Computed values

r²SCAN+D3(BJ)-ATM predicts that the (001) surface plane of tetragonal RhTi₂ (space group #139) (4.8 Å thick layer) has an electron work function of 3.8 eV. DFT (LDA) predicts that the (001) surface plane of cubic BiPtSb (space group #198) (6.6 Å thick layer) has an electron work function of 4.6 eV. mTASK gives the (10-10) surface plane of trigonal AlAs₂In₂P (space group #164) (10.0 Å thick layer) an electron work function of 4.2 eV. r²SCAN+SOC gives the (11-20) surface of AuAgCuIn (space group P3m1) (8.9 Å film) an electron work function of 4.4 eV.